FrInS$_2$ (space group C2/c) by HSE06 hybrid DFT (remark: doubtful: it relaxed to a cell whose proportions differ from the given one's by over 8%) => theoretical minimum direct band gap 3.424 eV, m$_h$* (harmonic average over directions) 1.536 m0
Na$_2$GeBr$_2$Cl$_2$ (space group Cmmm), +1% uniaxial strain parallel to [010] by r2SCAN meta-GGA => theoretical minimum direct band gap 3.334 eV
ordered Ga$_{0.5}$Al$_{0.5}$BN$_2$ (space group Amm2), under biaxial strain of -0.8% in the (001) plane by OFR2 => theoretical minimum direct band gap 3.325 eV
ordered CaZr$_{0.5}$Ti$_{0.5}$N$_2$ (space group P2/m), external pressure of 4 GPa by GW (G0W0 from r²SCAN) => theoretical minimum direct band gap 0.923 eV
Cd$_3$PbSeTe$_3$ (space group R3m) by r²SCAN0 => theoretical minimum direct band gap 2.426 eV
AgPN$_2$ (space group I-42d), external pressure of 16 GPa by ωB97X => theoretical minimum direct band gap 9.739 eV
ScAl$_2$N$_3$ (space group Cmc2$_1$) by HSE06 hybrid DFT => theoretical minimum direct band gap 4.319 eV
PbBi2S4 (space group R-3m) by HSE06 hybrid DFT => theoretical minimum direct band gap 1.368 eV